Computed values

vdW-DF-cx run on K2ThSnS4 (P2/m) finished: effective mass of electrons = 0.93 m0
r2SCAN+D3(BJ) run on In2Te5(I) (Cc) finished: effective mass of electrons = 0.33 m0
PBEsol run on tetragonal GaCd₂LiS₄ (I4̄2m, no. 121) finished: effective mass of electrons = 0.21 m0
MS2 run on trigonal AlYN₂ (P3m1, no. 156) finished: effective mass of electrons = 0.25 m0
rVV10 run on monoclinic Ga₄SeS₃ (Cm, no. 8) finished: effective mass of electrons = 0.14 m0
HLE17 run on rhombohedral AlInO₃ (R3m, no. 160) finished: effective mass of electrons = 0.32 m0
r²SCAN run on CsPbBiCl6 (P312) finished: effective mass of electrons = 0.86 m0
BEEF-vdW run on cubic CoNbSi (F4̄3m, no. 216) finished: effective mass of electrons = 0.22 m0
HSE06 run on rhombohedral HfMnBr₆ (R3̄, no. 148) finished: effective mass of electrons = 1.03 m0
HSE06 run on trigonal Hg₂Cd₂Se₃Te (P3m1, no. 156) (remark: doubtful: the gap is so narrow that the bands may be inverted) finished: effective mass of electrons = 0.04 m0
r²SCAN run on cubic TiRaO₃ (Pm3̄m, no. 221) (remark: doubtful) finished: effective mass of electrons = 0.68 m0
LDA run on KTlS (P3m1) finished: effective mass of electrons = 0.25 m0
WC run on rhombohedral IrCsS₂ (R3̄m, no. 166) finished: effective mass of electrons = 0.36 m0
TM run on triclinic Ba₂Se₂S (P1̄, no. 2) finished: effective mass of electrons = 0.39 m0
r2SCAN+rVV10 run on monoclinic Sb₈Te₅S₇ (Pm, no. 6) finished: effective mass of electrons = 0.28 m0
PBEsol run on CdAl2SeTe3 (P1) finished: effective mass of electrons = 0.18 m0